Within r2SCAN meta-GGA, tetragonal LiHgAsO₄ (space group I-4, no. 82) is found to have a conduction-band effective mass of 0.49 m_0.
tetragonal BaTiO3 (space group P4mm) was studied in r2SCAN+rVV10, without spin-orbit coupling, over all directions, where its conduction-band effective mass equals 0.70 m_0. In experiments on it, the electron mass is 6.5 m_e (n-type).
zircon-type ScVO₄ was studied in HSE06 with spin-orbit coupling where it matters, over all directions, where its conduction-band effective mass equals 1.10 m_0.
spinel ZnGa2O4 (space group Fd-3m) was studied in r2SCAN+rVV10, where its conduction-band effective mass equals 0.27 m_0.
Within HSE06 with spin-orbit coupling where it matters, over all directions, β-Al₂TiO₅ (space group Cmcm, no. 63) is found to have a conduction-band effective mass of 2.70 m_0.
trigonal CdAs₂O₆ (space group P-31m, no. 162) was studied in r2SCAN+rVV10, where its conduction-band effective mass equals 0.29 m_0.
Within r2SCAN, without spin-orbit coupling, over all directions, monoclinic BaPt(AsO₄)₂ (space group C2/m, no. 12) is found to have a conduction-band effective mass of 1.76 m_0.
zinc-blende GeSi was studied in r2SCAN+rVV10, where its conduction-band effective mass equals 0.29 m_0.
SrCeN2 (space group R-3m) was studied in r2SCAN+rVV10, without spin-orbit coupling, over all directions, where its conduction-band effective mass equals 6.26 m_0.
Within r2SCAN+U+rVV10, without spin-orbit coupling, over all directions, orthorhombic BiCrO₃ (space group Pnma, no. 62) is found to have a conduction-band effective mass of 0.65 m_0.
Within HSE06 with spin-orbit coupling where it matters, over all directions, monoclinic Ba₃Ca₂Si₂N₆ (space group C2/c, no. 15) is found to have a conduction-band effective mass of 0.58 m_0.
Within r2SCAN, without spin-orbit coupling, over all directions, cubic Na₃SbSe₄ is found to have a conduction-band effective mass of 0.62 m_0.
cubic double perovskite Sr₂AlTaO₆ was studied in HSE06 with spin-orbit coupling where it matters, over all directions, where its conduction-band effective mass equals 0.97 m_0.
rhombohedral Y₆TeO₁₂ (space group R-3, no. 148) was studied in HSE06 with spin-orbit coupling where it matters, over all directions, where its conduction-band effective mass equals 0.85 m_0.
Within r2SCAN, over all directions, orthorhombic HfSnTe₄ (space group Cmc2₁, no. 36) is found to have a conduction-band effective mass of 0.44 m_0.
orthorhombic Ba₂Si₅N₈ (space group Pmn2₁, no. 31) was studied in HSE06 with spin-orbit coupling where it matters, over all directions, where its conduction-band effective mass equals 1.31 m_0.
AcGaO3 (space group Pm-3m) was studied in HSE06 with spin-orbit coupling where it matters, over all directions, where its conduction-band effective mass equals 0.28 m_0.
Within r2SCAN+rVV10, CdSe (space group P63mc) is found to have a conduction-band effective mass of 0.10 m_0. Measurements on CdSe (wurtzite, P63mc) find an electron mass of 0.13 m_e (300 K).
Within r2SCAN+rVV10, without spin-orbit coupling, over all directions, ScO2 (space group C2/m) is found to have a conduction-band effective mass of 1.86 m_0.
wurtz-stannite Cu₂CdSiS₄ was studied in r2SCAN meta-GGA, where its conduction-band effective mass equals 0.26 m_0.